Computed values

At the r2SCAN level, an Mo atom inserted into amorphous Ru₃₇Ta₃₇N₂₆ (initially placed in the largest voids and relaxed, averaged over sites) (remark: not checked against measurements; a learned potential made the glass) shows a solution energy (against bulk Mo) of 1.31 eV. At the r²SCAN+rVV10 level, a superlattice built from repeated rutile TiO₂/ZrO₂ (001) bilayers (1 and 1 cation planes in turn, stress-free, space group Cmc21, the ideal rutile cell's axes a ≤ b) (remark: not checked against measurements) shows a lattice constant a of 4.718 Å, a lattice constant b of 4.718 Å, a lattice constant c of 3.155 Å, a volume per formula unit of 35.10 Å³ and a largest deviation of a cell angle from 90° of 1.6 degrees. According to HSE06 on r²SCAN geometries, an O atom (neighbours Ga at 1.86 Å (which has 4 O), In at 2.13 Å (4 O), In at 2.24 Å (6 O); 2.14 Å from the defect) at an O vacancy holding one H (charge 0; as H on metal; the missing O was bonded to 1 In, 1 Ga and 2 Zn; nearest metals Ga at 1.6 Å, Zn at 1.9 Å, In at 2.6 Å, Zn at 2.6 Å and Zn at 3.6 Å) in amorphous In-Ga-Zn oxide (In:Ga:Zn = 1:3:2) (remark: a learned potential made the glass; it may ionize in a larger cell; this form is never the stable one in HSE06) has a net s spin on the atom (in its PAW sphere) of 0.008 electrons and a net p spin on the atom (in its PAW sphere) of 0.091 electrons. According to r²SCAN+rVV10, a slab model of the orthorhombic Pca21 ZrO₂ (011) surface (free-standing, 8 cation layers) (polar axis along c, 3 H₂O adsorbed on each surface and 1 H⁺ transferred from the positive to the negative surface per 38 Å² cell) (remark: not checked against measurements; some molecules are loosely bound and turn easily; sensitive to the arrangement of H) has a vacuum level at the polarization's positive face minus that at its negative face of -0.22 eV. According to PBEsol, rutile-phase TiO₂ with 1 magnesium substituted for titanium and 1 interstitial magnesium for every 16 formula units (lowest-energy configuration found, relaxed at zero stress, space group Cm, ideal rutile axes a ≤ b, single domain, clamped, 0 K) (remark: the same calculation in r2SCAN+rVV10 missed its lab check; the rutile cell can't hold a distortion that may lower it; undoped rutile TiO2 comes out much too soft) has a lowest principal static permittivity of 53.0, a middle principal static permittivity of 78.9 and a highest principal static permittivity of 89.6. According to PBEsol ΔSCF on r²SCAN+rVV10 geometries, an O atom (bonded to N) of intact adsorbed NO on pristine Cu(111) (surface coverage 1.14 nm⁻²) (remark: not checked against measurements) has a core-level O 1s binding-energy shift (relative to O bonded to 2 H in gaseous H2O, after adding the adsorbate-free surface's work function) of -4.24 eV. According to HSE06, the Fe(Ga) defect in α-GaN (charge -1, spin 2, about Cs symmetry, nucleus: Fe with 4 N at 2.03 to 2.06 Å, part of the defect and with the most spin) has a net spin on the atom (in its Voronoi cell) of 3.642 electrons, a net s spin on the atom (in its PAW sphere) of 0.022 electrons, a net p spin on the atom (in its PAW sphere) of 0.065 electrons and a net d spin on the atom (in its PAW sphere) of 3.444 electrons. At the r²SCAN + T-matrix and Boltzmann transport level, the B(Ga) defect in zinc-blende GaAs (1 × 10²⁰ neutral defects per cubic centimeter) (remark: this method missed its lab check) shows a lattice thermal conductivity at 300 K (free paths limited by boundaries to 20 nm) of 5.87 W/(m K), a lattice thermal conductivity at 300 K (free paths limited by boundaries to 100 nm) of 11.9 W/(m K) and a lattice thermal conductivity at 300 K (free paths limited by boundaries to 1000 nm) of 21.7 W/(m K).